Simulation summary

crystal  case  method  remark  change in Griffith work of interfacial separation per solute atom (Rice-Wang, negative if embrittling), solute at the energetically preferred site on either fracture surface [eV]
Hf at the symmetric [1-210] tilt grain boundary with (10-12) boundary plane in hcp Ru  1 solute atom per 0.69 nm²  RPBE  only its sign in r2SCAN was checked against measurements  -0.18